Computed values

r²SCAN on HSE06 geometries predicts that the complex formed by a zinc dopant on an aluminum site and an yttrium dopant on an aluminum site in α-aluminum(III) oxide (R-3c) (charge 0, spin 1/2, about C1 symmetry, nucleus: O with 2 Al at 1.83 to 1.90 Å, 1 Zn at 2.05 Å and 1 Y at 2.10 Å, 2.3 Å from the atom with the most spin) has an electric quadrupole interaction constant eQV_zz/h of O-17 of 3.57 MHz and an integrated spin magnetization in the atom's Voronoi volume of 0.185 electrons.
r²SCAN on HSE06 geometries predicts that W on Hf's site in HfO2 (Pca21) (charge -1, spin 3/2, about C1 symmetry, nucleus: O with 3 Hf at 2.03 to 2.12 Å, 2.79 Å from the atom with the most spin) (remark: the electron may be partly the host's own) has an electric quadrupole interaction constant eQV_zz/h of O-17 of 0.84 MHz and an integrated spin magnetization in the atom's Voronoi volume of 0.042 electrons.